Simulation summary

According to r2SCAN with HSE06 band edges, a zinc monovacancy in Cd3ZnO4 (space group #31) (remark: further charges may be stable) has a zero-phonon line for hole capture in charge state +1 of 0.71 eV and a lattice relaxation energy for hole capture by the +1 charge state of 0.98 eV. According to r2SCAN+rVV10 with HSE06 band edges, a bromine-on-oxygen antisite in tungsten oxytetrabromide (space group #79) has a zero-phonon line for hole capture in charge state 0 of 1.52 eV, a lattice relaxation energy for hole capture by the 0 charge state of 0.21 eV, a ⟨ħω⟩ (h⁺ capture, initial q = 0) of 59 meV, a lower bound on the Huang–Rhys factor S for hole capture in charge state 0 of 3.6, a ΔEb (classical, nonradiative hole capture, q = 0) of 2.03 eV and a luminescence peak if a centre of charge 0 captures a hole radiatively of 1.31 eV. At the r2SCAN with HSE06 band edges level, In on S's site in YIn3S6 (space group P21/m) (site 2e at 0.1 0.25 0.45) (remark: further charges may be stable; From another starting structure this defect rearranged the whole cell, so a lower form exists, its energies are upper limits, and its levels may be wrong) shows a zero-phonon line for hole capture in charge state +2 of 1.46 eV, a lattice relaxation energy for hole capture by the +2 charge state of 0.47 eV, a ⟨ħω⟩ (h⁺ capture, initial q = +2) of 25 meV, a lower bound on the Huang–Rhys factor S for hole capture in charge state +2 of 19.2, a ΔEb (classical, nonradiative hole capture, q = +2) of 0.52 eV and a luminescence peak if a centre of charge +2 captures a hole radiatively of 0.99 eV. According to r2SCAN with HSE06 band edges, zinc in an interstitial position in low quartz (silica) (remark: further charges may be stable) has a zero-phonon line for hole capture in charge state +1 of 4.55 eV, a lattice relaxation energy for hole capture by the +1 charge state of 2.02 eV, a luminescence peak if a centre of charge +1 captures a hole radiatively of 2.53 eV and a full width at half maximum of the emission band at 300 K for hole capture at charge +1 of 0.90 eV. At the r2SCAN+rVV10 with HSE06 band edges level, a bismuth monovacancy in BiScS3 (space group #11) (remark: further charges may be stable) shows a zero-phonon line for hole capture in charge state 0 of 1.09 eV, a lattice relaxation energy for hole capture by the 0 charge state of 0.63 eV, a ⟨ħω⟩ (h⁺ capture, initial q = 0) of 17 meV, a lower bound on the Huang–Rhys factor S for hole capture in charge state 0 of 37.3, a ΔEb (classical, nonradiative hole capture, q = 0) of 0.08 eV and a luminescence peak if a centre of charge 0 captures a hole radiatively of 0.46 eV. According to r2SCAN with HSE06 band edges, O vacancy in monoclinic Dy2O3 (space group C2/m) (site 4i at 0.03 0 0.66) has a zero-phonon line for hole capture in charge state +1 of 3.67 eV, a lattice relaxation energy for hole capture by the +1 charge state of 1.33 eV, a ⟨ħω⟩ (h⁺ capture, initial q = +1) of 41 meV, a lower bound on the Huang–Rhys factor S for hole capture in charge state +1 of 32.1, a ΔEb (classical, nonradiative hole capture, q = +1) of 1.04 eV and a luminescence peak if a centre of charge +1 captures a hole radiatively of 2.35 eV. At the r2SCAN with HSE06 band edges level, Mg on Cu's site in Cu2AlBS4 (space group I-4) (site 2c at 0 0.5 0.25) (remark: further charges may be stable) shows a zero-phonon line for hole capture in charge state -1 of 2.70 eV, a lattice relaxation energy for hole capture by the -1 charge state of 0.51 eV, a ⟨ħω⟩ (h⁺ capture, initial q = -1) of 33 meV, a ΔEb (classical, nonradiative hole capture, q = -1) of 2.38 eV, a luminescence peak if a centre of charge -1 captures a hole radiatively of 2.19 eV and a full width at half maximum of the emission band at 300 K for hole capture at charge -1 of 0.40 eV. According to r2SCAN with HSE06 band edges, O vacancy in B-Nb2O5 (space group C2/c) (site 8f at 0.11 0.45 0.97) (remark: further charges may be stable) has a zero-phonon line for hole capture in charge state +1 of 3.44 eV, a lattice relaxation energy for hole capture by the +1 charge state of 0.88 eV, a ⟨ħω⟩ (h⁺ capture, initial q = +1) of 77 meV, a lower bound on the Huang–Rhys factor S for hole capture in charge state +1 of 11.4, a ΔEb (classical, nonradiative hole capture, q = +1) of 1.87 eV and a luminescence peak if a centre of charge +1 captures a hole radiatively of 2.56 eV.